Computed values

At the r²SCAN+rVV10 level, orthorhombic magnesium germanium arsenide in Pna2₁, #33 shows a volume of 24.5 Å³/atom.

According to vdW-DF-cx, Mg3Hg2Se5 in I-4m2 has a volume of 27.6 Å³/atom.

According to DFT-PBEsol, orthorhombic Sc₄Sb₃S in Cmmm, #65 has a volume of 22.6 Å³/atom.

According to DFT-r2SCAN, orthorhombic TaScB₂ in Amm2, #38 has a volume of 12.1 Å³/atom.

According to DFT-r2SCAN, tetragonal Cs₄OBrI in I4mm, #107 has a volume of 45.7 Å³/atom.

According to DFT-HSE06, tetragonal NiCo₄Sc₅ in P4/mmm, #123 (under uniaxial strain of +2.4% in the [100] direction) (remark: doubtful: the cells may be in different spin or electronic states, so their differences needn't come from the stated change) has a volume of 16.7 Å³/atom.

According to DFT (LDA), Pb5Ge2Si3 in Imm2 has a volume of 27.9 Å³/atom.

At the DFT-PBEsol level, B4Al2PSb5 in P3m1 shows a volume of 19.9 Å³/atom.